First-principles data

Formula  Space group  Case  Theory  Result  expt.
orthorhombic SnBeO$_{3}$  Cmcm, no. 63  -  DD-RSH-CAM with spin-orbit coupling  theoretical energy band gap 5.65 eV  -
gamma-SeO$_{2}$  -  -  DD-r²SCANH with spin-orbit coupling  lowest direct band-to-band transition energy minus band gap in DD-r2SCANH 0.16 eV  -
CuAu-ordered CuGaS2  P-4m2  -  ensemble Monte Carlo (on r²SCAN's valleys corrected by HSE06)  electron drift velocity reduction from E$_{peak}$ to 2E_peak 15 %; electron peak velocity v$_{peak}$ 1.62 10⁷ cm/s; field required for 90% of maximum electron velocity 27 kV/cm; Monte Carlo electron mobility along the field 900 cm² V⁻¹ s⁻¹; average electron energy at 100 kV/cm 0.536 eV; average electron transit velocity for the first 50 nm traveled in a 100 kV/cm field 2.56 10⁷ cm/s  -
PtBi6Te2  P-3m1  -  r²SCAN+D4  bulk elastic modulus 32 GPa  -
EuTa2O6  Pnma  temperature: 300  DFT-HSE06  proportion of heat-carrying phonon scattering due to 4-phonon interactions at room temperature (Peierls-Boltzmann equation, HSE06 hybrid functional) 5.5 %; thermal-conductivity-weighted median phonon mean free path at room temperature from HSE06 BTE calculations 13.9 nm  -
Zr2VCo  Pnma  -  DFT-r2SCAN  density ρ 6.85 g cm⁻³; ΔE vs. competing phases 228 meV atom⁻¹; cohesion energy 5.13 eV/atom; total density of states (TDOS) at E$_{F}$ 0.82 per eV per atom  -
tetragonal In$_{2}$Zn$_{4}$Te$_{5}$  I4$_{1}$/amd, no. 141  -  r²SCAN+rVV10  heat of formation -0.41 eV/atom  -
orthorhombic SiBAs  Imm2, no. 44  -  HSE06 with spin-orbit coupling where it matters, over all directions  conduction-band effective mass 0.30 m₀  -
Mg3Al4C4S  R-3m  -  DFT-HSE06  theoretical lowest direct bandgap 3.54 eV  -
rhombohedral AlFeF$_{6}$  R$\bar{3}$, no. 148  temperature: 300  r²SCAN+U  Γ$_{4ph}$/Γ$_{total}$ of heat-carrying phonons at room temperature (r2SCAN+U, BTE) 8.0 %; thermal-conductivity-weighted median phonon mean free path Λ$_{50}$ at room temperature (Boltzmann transport, r2SCAN with Hubbard U) 18.8 nm  -
hexagonal Al$_{9}$Cu$_{6}$MgTb$_{2}$  P6/mmm, no. 191  -  DFT-r2SCAN  resistivity ρ at 300 K 14.1 uOhm cm  -
trigonal YGeAsO$_{6}$  P$\bar{3}$1c, no. 163  (10$\bar{1}$1)-oriented surface  DFT-r2SCAN  surface energy γ 1.42 J/m²  -
monoclinic Zr$_{4}$ScLi$_{2}$Se$_{8}$  C2/m, no. 12  -  DFT-r2SCAN  total magnetic moment per atom 0.00 Bohr magnetons per atom  -
monoclinic Ti$_{2}$ScN$_{3}$  C2/m, no. 12  -  DFT-r2SCAN  density ρ 5.05 g cm⁻³; ΔE vs. competing phases 8 meV atom⁻¹; cohesion energy 6.64 eV/atom; total density of states (TDOS) at E$_{F}$ 0.36 per eV per atom  -
orthorhombic ScCu$_{3}$O$_{6}$  Cmmm, no. 65  -  r²SCAN+U  heat of formation -1.35 eV/atom  -
Sc2Pt2GeTe  I-42d  (101) surface  DFT-r2SCAN  surface energy γ 1.16 J/m²  -
trigonal MgCaTe$_{2}$  P$\bar{3}$m1, no. 164  (11$\bar{2}$0)-oriented surface  r²SCAN+rVV10  surface energy γ 0.66 J/m²  -
orthorhombic Cu$_{3}$Si  Pmmn, no. 59  -  r²SCAN, Reuss's bound at 300 K  r2SCAN Reuss-averaged bulk modulus at room temperature 149.8 GPa  -
FeSi2  Cmce  -  DFT-r2SCAN  BTE-calculated LTC along the a axis at room temperature using r2SCAN 26.59 W/(m K); κ$_{ph}$(300 K) parallel to b from the Peierls–Boltzmann equation at the r²SCAN level 26.92 W/(m K); phonon thermal conductivity along the c axis at room temperature from r2SCAN Boltzmann transport calculations 27.23 W/(m K); thermal-conductivity-weighted median phonon mean free path at room temperature from r2SCAN BTE calculations 53.9 nm; κ$_{L}$ (avg., isotopically pure, 300 K, r2SCAN-BTE) 27.83 W/(m K); proportion of heat-carrying phonon scattering due to four-phonon interactions in an r2SCAN BTE calculation at room temperature 3.0 %  thermal conductivity = 4 W/(m K) (β, 300 K, lattice part, n-type), thermal conductivity = 11.5 W/(m K) (293 K)
tetragonal NbTaGeSi$_{3}$  P4mm, no. 99  -  DFT-PBEsol  shear modulus μ 138 GPa; Young modulus 330 GPa  -
MnP-type NiSi  Pnma, no. 62  spin-orbit: if heavy  DFT-r2SCAN  r2SCAN resistivity of a square wire of width 8 nm at room temperature, including any spin-orbit correction 17.0 uOhm cm  -
tetragonal ZrNaSe$_{2}$  I4$_{1}$/amd, no. 141  (100)-oriented surface  DFT-r2SCAN  E$_{vac}$ − E$_{F}$ 3.17 eV  -
Li5Al3B2Te10  I-4  -  B3LYP  static k value 7.9  -
hexagonal Mo$_{3}$Al$_{2}$O$_{8}$  P6$_{3}$mc, no. 186  -  DFT-r2SCAN  average volume per atom 10.3 Å^3/atom  -